PBE0-D3(BJ)//ωB97X-D3(BJ) run on reaction SiBr3I(g) + e⁻ → SiBr3⁺(g) + I(g) + 2e⁻ (remark: not checked against measurements) finished: thermochemical threshold at 0 K = 10.60 eV
PBE0-D3(BJ)//ωB97X-D3(BJ) run on gas-phase dissociative ionization e⁻ + SiMe3(tBu) → SiMe2(tBu)⁺ + CH3 + 2 e⁻ (remark: not checked against measurements) finished: thermochemical threshold at 0 K = 9.86 eV
r²SCAN-D4//ωB97X-D3(BJ) run on dissociative ionization of gaseous SiH3(NH2) by electron impact to give SiH3 + NH2⁺ + 2 e⁻ (remark: not checked against measurements) finished: thermochemical threshold at 0 K = 15.14 eV
r²SCAN-D4//ωB97X-D3(BJ) run on reaction ClF5(g) + e⁻ → ClF4⁺(g) + F(g) + 2e⁻ (remark: not checked against measurements) finished: thermochemical threshold at 0 K = 13.03 eV